formula; space group; system; theory; remark; result
Cu2BaGeS4; P3121, no. 152; -; DFT (r2SCAN); -; ΔEf -0.97 eV/atom
SnCdCuAgSe4; I-4, no. 82; -; r²SCAN+rVV10; -; "shortest Cu–Se bond length 2.42 Å; shortest Sn–Se bond length 2.58 Å; shortest Ag–Se bond length 2.62 Å; shortest Cd–Se bond length 2.64 Å"
ZnHgSe2; Pmn21, no. 31; -; r²SCAN and r²SCAN+rVV10; -; "ε∞ 8.72; ε0 − ε∞ 6.18; refractive index n 2.95; birefringence 0.166; optical reflectivity at photon energies below Eg 0.244; clamped-ion polarisability 17.5 Å³ per formula unit"
Zr2TlC; P63/mmc; -; DFT (r2SCAN); -; density of states at the Fermi energy including spin-orbit interaction 0.32 per eV per atom
ZnMgSe2; Cm, no. 8; -; r²SCAN+rVV10 and r²SCAN; -; "piezoelectric stress coefficient e33 maximized over crystal orientation 0.19 C m⁻²; maximum longitudinal piezoelectric strain constant 3.2 pC/N; largest shear component of the piezoelectric strain tensor 6.1 pC/N; hydrostatic piezoelectric strain coefficient (magnitude) 0.0 pC/N; effective g33 along the optimum direction 44.6 mV m/N; (k_t²)_max 0.5 %"
AlGaP2S8; P222, no. 16; -; r²SCAN+rVV10; without LO-TO splitting; highest optical phonon frequency at Γ 595 cm^-1
Al4CdSb4S; R3m, no. 160; positive charge carriers (holes); r²SCAN + spin-orbit coupling; The undoped crystal's own electrons and holes change the coefficient by 10 μV/K or more up to 10¹⁸ per cm³ at 900 K, and the second set's often at heavier doping and lower temperature too. Those values hang on the gap, and on giving electrons and holes the same relaxation time. r2SCAN usually makes a gap too narrow. HSE06 gives these bands a gap of 1.14 eV; "largest ratio of power factor to scattering time at 300 K with a thermopower of at least 100 μV/K in magnitude 2.5 ×10¹⁰ W/(m K² s); largest ratio of power factor to scattering time at 600 K with a thermopower of at least 100 μV/K in magnitude 5.1 ×10¹⁰ W/(m K² s); largest ratio of power factor to scattering time at 900 K with a thermopower of at least 100 μV/K in magnitude 17 ×10¹⁰ W/(m K² s)"
β-GaLiO2; -; -; DFT (r2SCAN); signs depend on the cell's orientation; "d15 7.5 pC/N; d24 5.9 pC/N; d31 3.1 pC/N; d32 5.0 pC/N; d33 -9.2 pC/N"